Simulation summary

## Sc2Pt2Ga, (100) film, about 8 Å thick (on the ordered crystal's own axes), with In for the outermost Ga
HSE12s+SOC results
calculated band gap: 0.0 eV

## monoclinic Ni1 Y1 Zn3 [P2₁/m]
PET-OMat-S (machine-learned potential) results
shear modulus (Hill average): 25.13 GPa
Young's modulus (Hill average): 68.18 GPa
Poisson's ratio (Hill average): 0.357
longitudinal speed of sound in a polycrystal: 4.123 km/s
transverse speed of sound in a polycrystal: 1.946 km/s
elastic Debye temperature: 252.6 K

## cubic Ir1 Mn1 Nb1 Ru1 [F4̄3m], neutral Ir antisite on the Mn site, pure-element reservoirs, 32-atom supercell
DFT (PBEsol) results
formation energy: 0.6 eV

## rhombohedral C7 Hf2 Nb2 Ti3 [R3̄m]
optB88-vdW results
density of states within about 0.4 eV of the Fermi level: 0.226 states/eV per atom

## orthorhombic Al3 As4 Ga2 Sb1 [Imm2]
r2SCAN-L results
electron effective mass: 0.10 m_e

## hexagonal Ba1 Ga4 Mg6 [P6̄m2], neutral vacancy on the Ga sublattice (9-fold site), 33-atom host supercell
r2SCAN meta-GGA results
density of states within about 0.4 eV of the Fermi level: 0.336 states/eV per atom

## cubic nickel germanate (Ni₂GeO₄) [Fd3̄m], Mn-for-Ge substitution, substitution level 1/8
r2SCAN+rVV10 results
net spin moment of the cell: 35 μB

## orthorhombic Cu1 Sc2 Se1 [Cmcm]
PET-OMAD-S (machine-learned potential) results
lowest optical phonon at the zone centre (negative if imaginary): 64.04 cm⁻¹

## triclinic Bi1 Br4 Cl2 In1 Rb2 [P1]
SOGGA11-X results
calculated band gap: 3.8 eV

## InGa7Te2Se6 [P1], neutral Se vacancy (site 5 of 6), 32-atom cell, from the pure elements
PBEsol+D3(BJ) results
remark: doubtful: it includes the strain energy of another functional's geometry
formation energy: 3.2 eV

## YVO4 [I41/amd], Ru substituting for V, 1 in 6
r2SCAN-L results
net spin moment of the cell: 1 μB
largest spin moment on one atom: 0.649 μB

## (110)-oriented L21 NbCo₂Al surface, t_film = 6.3 Å
HSE12s results
remark: doubtful
work function: 4.6 eV

## rhombohedral Lu1 Mo1 N3 [R3c]
r2SCAN meta-GGA results
remark: doubtful
hole mass (harmonic mean over directions): 1.880 m_e

## monoclinic Cd4 Mg1 S3 Se2 [Cm], Hg-for-Cd substitution (site 4 of 4), substitution level 1/16
HISS+SOC results
calculated widest gap near the Fermi level: 2.422 eV
calculated gap between filled and empty levels: 2.422 eV

## (100)-oriented monoclinic Ba3 Ga2 Pt7 surface [C2/m], t_film = 13.8 Å
HSE06 hybrid DFT results
work function: 3.3 eV

## tetragonal tungsten digermanide (WGe₂) [I4/mmm], Au-for-W substitution, substitution level 1/9
r2SCAN meta-GGA results
density of states within about 0.4 eV of the Fermi level: 0.226 states/eV per atom

## MgCdZnSe3 [P3m1], In substituting for Zn (site 2 of 2), 1 in 6
HSE06 hybrid DFT results
calculated widest gap near the Fermi level: 1.385 eV
calculated gap between filled and empty levels: 0.000 eV

## Au2SnSb [R3m], (11-20) surface, 10.3 Å film
MS-B86bl results
remark: doubtful: it includes the strain energy of another functional's geometry
surface energy: 0.4 J/m2

## (101̄0)-oriented hexagonal In3 Ir2 Ti3 surface [P6̄2m], t_film = 19.0 Å
BEEF-vdW results
work function: 4.3 eV

## orthorhombic Nb5 Ti1 [Cmmm]
SG4 results
density of states within about 0.2 eV of the Fermi level: 1.573 states/eV per atom

## tetragonal Ga9 Sc2 Zr1 [P4/mmm], neutral B interstitial, 48-atom host supercell
r2SCAN meta-GGA results
largest shift of a host atom: 0.225 Å

## orthorhombic Cd1 Mg1 O2 [Pmmn], neutral Cd antisite on the Mg site, pure-element reservoirs, 32-atom supercell
r2SCAN meta-GGA results
formation energy: 3.6 eV

## cubic magnesium selenide (MgSe) [I4̄3m]
DFT (PBEsol) results
volume: 33 Å³/atom

## monoclinic Ag1 Mo7 [C2/m], neutral vacancy on the Mo sublattice (site 2 of 4), 32-atom host supercell
r2SCAN+rVV10 results
density of states within about 0.4 eV of the Fermi level: 0.703 states/eV per atom